Simulation summary

bare CoSi2(111), ending in a Si-Co-Si trilayer, surface Co atom (bonded to 7 Si, and to C of the adsorbate; 0.3 Å below the adsorbate-free surface's top heavy atom) beside reacted COS (split into CO (on Co) and S (on Co and Si)), coverage 0.91 per nm²
functional: r²SCAN ΔSCF on r²SCAN+rVV10 geometries
remark: its lab check passed, but had no case like this; its calibration, in a metal, may not carry over; other products may be lower
Co 2p3/2 BE (vs. EF, one-point calibration to experiment): 779.11 eV

bare Co(0001), surface Co atom (bonded to 9 Co, and to S of the adsorbate; 0.1 Å above the adsorbate-free surface's top heavy atom; one of 2 alike) beside the adsorbed product of the step EtSH → SEt* + H* (EtSH dissociates at a bond to H), coverage 1.19 per nm²
functional: RPBE ΔSCF on r²SCAN+rVV10 geometries
remark: its lab check passed, but had no case like this; its calibration, in a metal, may not carry over; the product may have lower forms; about the mean of a spin-split line
Co 2p3/2 BE (vs. EF, one-point calibration to experiment): 778.14 eV